Calculated properties

Si(100) 2×1 with both atoms of every dimer bearing one Cl, etch step (*Si)SiCl3 + Br(g) → *Si• + SiBrCl3(g) (Br• breaking the last Si-Si back bond; once the site has reacted with 2 Cl2), surface area of 1.18 nm² per cell
functional: HSE06-D3(BJ)//r2SCAN+rVV10
remark: this method missed its lab check on barriers; a lower path may exist; includes the strain of a crowded layer; its electronic state is in doubt; semilocal DFT tends to lower or remove radicals' barriers
reverse barrier (from the adsorbed products): 4.47 eV

monoclinic ZrO2 in P21/c, Y on Zr's site next to interstitial H, charge +1, spin 1/2, about C1 symmetry, nucleus: Zr with 7 O at 2.08 to 2.19 Å, 2.08 Å from the atom with the most spin
functional: r2SCAN on HSE06 geometries
remark: a lower, rearranged state exists; the isotropic part lacks core polarization; in a test radical the isotropic part was over 25% off the all-electron value
axial ⁹¹Zr hyperfine coupling b (A∥ = a + 2b): -0.72 MHz

the aqueous cleavage of the Si-N bond of Si(OH)3-N(CH3)SiH3 (a cluster model of SiCN) by HF with H3O⁺, 3 further explicit waters, etchant at 1 mol/L, its parts already together, associative path
functional: ωB97M-V/C-PCM//B3LYP-D4
remark: this method missed its lab check; the change with temperature is unreliable; ωB97M-V's Si-N barriers are far below those from measured etch rates
log10 of the Eyring rate per bond in s⁻¹ (80 °C, 1 mol/L of preassociated etchant): 8.2

the reaction Ru(C6H6)(chd)(g) + AlH3(N(CH3)3)(g) → RuAl(s) + C6H6(g) + 3/4 N(CH3)3(g) + 13/4 C2H4(g) + 1/4 HCN(g), chd: 1,3-cyclohexadiene
functional: rev-vdW-DF2
remark: this method missed its lab check, putting depositions too far uphill
electronic reaction energy: -0.84 eV
reaction free energy with each gas at 1 bar (200 °C): -3.38 eV
reaction free energy with each gas at 1 bar (300 °C): -3.90 eV
reaction free energy with each gas at 1 bar (400 °C): -4.42 eV

the reaction cyclo[C(CH3)(NCH3)N(CH3)SiH]* → SiHN(C(CH3)(NCH3))(CH3)* on Ni/Si-terminated NiSi(010) (axes b < a < c)
functional: harmonic transition-state theory on RPBE//rev-vdW-DF2
log10 of the forward rate constant in s⁻¹ (200 °C): 11.7
log10 of the forward rate constant in s⁻¹ (300 °C): 11.9
log10 of the forward rate constant in s⁻¹ (400 °C): 12.0
log10 of the backward rate constant in s⁻¹ (300 °C): 8.2

TaN (tantalum nitride) in Fm-3m, unsupported (110) film with a thickness of 1.09 nm, made, 7-atomic-layer-thick film
functional: PBEsol on rescaled r2SCAN geometries
density of states at the Fermi level: 0.488 states/(eV atom)

slab model of the monoclinic Hf0.5Zr0.5O2 (111) surface (P21/c, free-standing, 6 cation layers), Hf and Zr in alternate planes, bare, doped with 1 Ge for Hf per 49 Å² cell, dopants in the outermost cation layer
functional: LDA on r2SCAN+rVV10 geometries
remark: the same calculation in r2SCAN+rVV10 missed its lab check; includes a lasting rearrangement of the host
segregation energy from the film's middle (negative if favorable): -0.937 eV per Ge

bare tetragonal SrTiO3(001), SrO-ended, recoil ejection of Sr from the surface, outward normal impulse on the strontium atom, bound to the surface via 8 oxygen neighbors and recessed 0.19 Å from the highest atom, 1.21 nm² simulation cell at 0 K
functional: HSE06 on r2SCAN geometries
remark: not checked against measurements
frozen-atom removal energy (to take neutral Sr far away with every atom frozen): 11.20 eV

hydroxylated m-HfO2(-111) with 2.3 terminal and 2.3 bridging OH groups per nm², band of the antisymmetric Hf-O stretch of O bonded to three Hf and Mo (mixed with the Mo-O stretch of O bonded to three Hf and Mo; the highest in wavenumber of 3 such; one mode per cell) at the reacting site after the step O-MoF5* + H2O → O-MoF4(OH)* + HF (earlier: MoF6 binds at O-H and loses F as HF), in-plane cell area of 1.3 nm²
functional: GGA-PBEsol
remark: not checked against measurements; other bonds also changed, which the equation doesn't show; the product may have lower forms; less sure, as it couples to atoms that were held
infrared intensity (per cell, field normal to the surface): 19 km/mol

α-cristobalite SiO2(101) with a single-silanol density of 4.9 nm⁻², reaction O-SiH2Me* + O → O-SiH2(CH2)* + OH (hydrogen abstraction by a radical; following O-H* + SiH3Me → O-SiH2Me* + H2; the grafted Si is bonded to one O of the surface), in-plane supercell area of 1.63 nm²
functional: r2SCAN+rVV10
zero-point correction to the reaction energy (from the separated reactants to the separated products): -0.15 eV

non-crystalline In–Ga–Zn oxide with [In]:[Ga]:[Zn] = 1:3:2, O atom (bonded to 2 Ga and 2 Zn; 3.33 Å from the defect) at an O vacancy (charge 0; the missing O was bonded to 2 Ga and 2 Zn; nearest metals Zn at 1.5 Å, Ga at 1.5 Å, Zn at 2.3 Å, Ga at 2.3 Å and Ga at 3.5 Å)
functional: r²SCAN
remark: such values missed their lab check; a learned potential made the glass
quadrupole coupling C_Q of ¹⁷O: 2.29 MHz
field-gradient asymmetry η: 0.84

capacitor stack at 0 V (film: wurtzite ZnO (0001), both electrodes: N-terminated WN (0001)), 8-cation-layer film, WN electrodes (NiAs structure) strained to the film's lattice, monodomain, sharp interfaces
functional: PBEsol on r2SCAN+rVV10 geometries
remark: not checked against measurements; an electrode reconstructed; a band edge is near the Fermi level in r2SCAN+rVV10, so carriers may spill into the film
out-of-plane electric field in the film (negative if it opposes the polarization): 1.4 MV/cm

product complex for the gas-phase ligand-exchange reaction AlH(CH3)2 + SnCl4 → AlH(CH3)Cl + Sn(CH3)Cl3, spin singlet
functional: ωB97X-D3(BJ)
Al-C distance (bond that the reaction breaks): 3.93 Å
Al-C Mayer bond order (bond that the reaction breaks): 0.00
Sn-Cl distance (bond that the reaction breaks): 2.96 Å
Sn-Cl Mayer bond order (bond that the reaction breaks): 0.27
Al-Cl distance (bond that the reaction forms): 2.19 Å
Al-Cl Mayer bond order (bond that the reaction forms): 0.86

wurtzite aluminum nitride in P6_3mc, S substitutional on N neighboring a C substitutional on N, lowest-energy configuration for each charge state
functional: DD-r2SCAN
remark: not checked against measurements
lowest principal value of the elastic dipole (positive if it expands the crystal) (charge 0): 19.7 eV
middle principal value of the elastic dipole (positive if it expands the crystal) (charge 0): 23.2 eV
highest principal value of the elastic dipole (positive if it expands the crystal) (charge 0): 23.2 eV

hexagonal lanthanum oxide in P-3m1, Ni substitutional on La, charge 0, spin 3/2, about C3v symmetry, nucleus: Ni with 4 O at 1.86 to 1.94 Å, part of the defect and with the most spin
functional: PBEsol on HSE06 geometries
net spin on the atom (in its Voronoi cell): 1.828 electrons

gas-phase dissociation SeCl(NHtBu) → Se(NHtBu) + Cl
functional: CCSD(T)//ωB97X-D3(BJ)
remark: not checked against measurements
bond dissociation energy at 0 K: 2.53 eV

Al0.67Sc0.33N in the flat-layer P6_3/mmc-type hexagonal structure (planarity imposed), with Zn on 2.08% and Hf on 2.08% of cation sites, no applied stress, one SQS realization with cell contents Al30Sc16HfZnN48
functional: LDA
remark: not checked against measurements
energy relative to the wurtzite phase: 25.3 meV per formula unit

Al7BN8 in Cm, Bi on B's site, an ordered alloy, in the growth that favours it most, with chemical potentials relative to the elements of 0 eV for Bi and -1.72 eV for B
functional: r2SCAN with HSE06 band edges
remark: the host itself is unstable; the chemical potentials are unsure; not converged with the cell's size; not checked against measurements
formation energy with Fermi level at valence band top (charge +2): -1.21 eV
formation energy with Fermi level at valence band top (charge +1): 0.18 eV
formation energy with Fermi level at valence band top (charge 0): 2.18 eV
formation energy with Fermi level at valence band top (charge -1): 6.54 eV
formation energy with Fermi level at valence band top (charge -2): 10.83 eV
formation energy with Fermi level in mid gap: 2.18 eV

Zn at the coincidence interface of Ir(111) with Ta-terminated WC-type TaN(0001), most stable site, one solute atom per 1.02 nm², matched at 16:13 surface cells, rotated by 13.9°, TaN strained by 2.7% and 2.7%
functional: r²SCAN
remark: an idealized interface, with no sites tried inside the TaN
shortest Zn-Ir distance from the solute: 2.67 Å
Bader charge of the Zn solute: 0.67 e
Voronoi volume of the Zn solute: 14.7 Å³

metathesis reaction TiH(CH3)Cl2 + SiH4 → TiH2(CH3)Cl + SiH3Cl in the gas phase
functional: ωB97M-V//ωB97X-D3(BJ)
remark: not checked against measurements
reaction enthalpy at 298 K: 113.7 kJ/mol
Gibbs energy of reaction at 100 °C and 1 bar: 106.9 kJ/mol
Gibbs energy of reaction at 200 °C and 1 bar: 104.9 kJ/mol
Gibbs energy of reaction at 300 °C and 1 bar: 102.9 kJ/mol
Gibbs energy of reaction at 400 °C and 1 bar: 100.8 kJ/mol

interstitial O atom near the interface of Al2SiO5 with GaN(0001), 1.3 Å deep in amorphous Al2SiO5, from the N-face GaN(000-1) interface (no. 2), bonded to 2 Al and 1 Si (charge +2) or to 3 Al (charge -2)
functional: r²SCAN
remark: one site in one model; includes a wider rearrangement of the stack; the defect moves or rebonds away from this site; its depth differs with its charge; the same calculation in HSE06 missed its lab check
effective correlation energy U (charge -1): -1.69 eV

bare Cu(100), O atom (bonded to 4 Cu of the surface) of adsorbed atomic O, coverage 0.99 per nm²
functional: r2SCAN ΔSCF on r2SCAN+rVV10 geometries
remark: not checked against measurements
core-level O 1s binding-energy shift (relative to O bonded to 2 H in gaseous H2O, after adding the adsorbate-free surface's work function): -6.06 eV
initial-state part of the O 1s shift (relative to O bonded to 2 H in gaseous H2O, after adding the adsorbate-free surface's work function): 0.33 eV
final-state (screening) part of the O 1s shift (relative to O bonded to 2 H in gaseous H2O, after adding the adsorbate-free surface's work function): -6.39 eV

beta-Si3N4 in P63/m, Bi on Si's site, charge 0, spin 1/2, about Cs symmetry, nucleus: Bi with 4 N at 2.09 to 2.11 Å, part of the defect, 2.11 Å from the atom with the most spin
functional: r2SCAN on HSE06 geometries
remark: this charge is never the stable one
net spin on the atom (in its Voronoi cell): 0.207 electrons

interstitial O near the interface of GeO2 on Ge(001), 1.2 Å into the Ge from interface 1, bonded to 2 Ge at charge 0, bonded to 2 Ge at charge -2
functional: r²SCAN
remark: one site in one model; its rebonding leaves an atom further out short of a bond; not converged with the cell's size; its depth differs with its charge; the same calculation in HSE06 missed its lab check
effective correlation energy U (charge -1): -0.92 eV

gaseous Hf(OMe)4(py)⁻, doublet, anion of: tetramethoxo(pyridine)hafnium
functional: ωB97X-D3(BJ)
shortest Hf-O distance (center to ligand): 2.000 Å
longest Hf-O distance (center to ligand): 2.019 Å
Hf-N distance: 2.239 Å
smallest N-Hf-O angle: 88 degrees
largest N-Hf-O angle: 177 degrees
smallest O-Hf-O angle: 89 degrees

BiSbTe3 in P2/m, C on Bi's site, an ordered alloy, with the pure elements as reservoirs
functional: rev-vdW-DF2 with HSE06 band edges
remark: an unsure finite-size correction; not checked against measurements
formation energy with Fermi level in mid gap: 4.50 eV
most stable charge with Fermi level in mid gap: 0.00 e

amorphous In-Ga mixed oxide with a molar In-to-Ga ratio of 2:1, In atom (bonded to 5 O; to 6 O without the defect; 3.40 Å from the defect) at an O vacancy with one H 2.6 Å away (charge -1; as H on metal; the missing O was bonded to 2 In and 1 Ga; the metals nearest to the vacant site are In at 1.4 Å, In at 1.9 Å, Ga at 2.2 Å, In at 3.4 Å and In at 3.4 Å)
functional: HSE06 on r2SCAN geometries
remark: such values missed their lab check, which had only other elements; a learned potential made the glass; metals trap two of the electrons, and in HSE06 such forms are almost never as stable as charge +1
quadrupole coupling C_Q of ¹¹⁵In: -273 MHz

amorphous In-Ga oxide (In:Ga = 1:2), O atom (bonded to 3 In; 3.52 Å from the defect) at interstitial H (charge -1; as a hydroxyl; nearest metals Ga at 2.5 Å, In at 2.6 Å, Ga at 2.8 Å, In at 2.9 Å and Ga at 2.9 Å)
functional: HSE06 on r2SCAN geometries
remark: such values missed their lab check; a learned potential made the glass; metals trap two of the electrons, and in HSE06 such forms are almost never as stable as charge +1; includes a lasting rearrangement of the glass; the sign means little, as η is near 1
quadrupole coupling C_Q of ¹⁷O: 5.04 MHz

gas-phase dissociative electron attachment e⁻ + SnMe3(NiPr2) → SnMe3⁻ + NiPr2
functional: ωB97M-V//ωB97X-D3(BJ)
remark: not checked against measurements
thermochemical threshold energy at 0 K: 1.13 eV

Si2Cl6 adsorbed on Sc/Si-terminated ScSi(010) (axes c < a < b)
functional: optB88-vdW//rev-vdW-DF2
remark: the same calculation in rev-vdW-DF2 missed its lab check on binding energies; some starts fell apart, so it may be short-lived
harmonic free energy of adsorption at 10 Pa (200 °C): -2.73 eV
harmonic free energy of adsorption at 10 Pa (300 °C): -2.47 eV
harmonic free energy of adsorption at 10 Pa (400 °C): -2.21 eV

the reaction CH3OH* → CH3O* + H* on Ru(0001) precovered with 2.0 CH2CHCHCH2 per nm², 1.02 nm² cell
functional: optB88-vdW//rev-vdW-DF2
remark: the same calculation in rev-vdW-DF2 missed its lab check on clean surfaces' barriers
activation barrier from the adsorbed reactant: 0.58 eV
reverse activation barrier from the separately adsorbed products: 1.23 eV

cubic yttrium oxide in Ia-3, Co substitutional on Y, Y sublattice position coordinated by 6 O atoms, mean separation 2.28 Å, total spin magnetization 4 μB (charge state 0), 3 μB (charge state -1)
functional: r2SCAN + one-dimensional multiphonon theory with HSE06 coupling
remark: the carrier changes its orbital on the way; a real capture probably passes through an excited state; the host also self-traps holes; from an extrapolated curve; near or past the s-wave limit, so it only shows fast capture; such values missed their lab check badly, and real capture can be far faster
direct multiphonon capture cross-section at 300 K (hole capture at charge -1): 1.7e-14 cm²